First-principles data

We ran rev-vdW-DF2 on F atom transfer from adsorbed SiCl2F to the Si-terminated Mo3Si(110) surface, leaving SiCl2* and found that its breaking F-Si bond distance at the TS is 2.43 angstrom, its imaginary frequency of the transition state (magnitude, rigid slab) is 84 cm^-1, its net charge on the adsorbate at the saddle point (Bader partitioning) is -0.81 e and its change in forward activation energy on including zero-point energy is -0.03 eV.